formula	symmetry	method	remark	heat of formation [eV per atom]
stannite copper zinc germanium selenide	I-42m, #121	PET-OMat-S (machine-learned potential)	-	-0.36
MnCoNi10	C2/m	MACE-MPA-0 (machine-learned potential)	-	-0.04
ordered MgS0.2Se0.8	R3m, #160	LAK	doubtful: it includes the strain energy of another functional's geometry	-1.47
B3 In1 P3 Sb1	R3m, #160	DFT (PBEsol)	-	0.15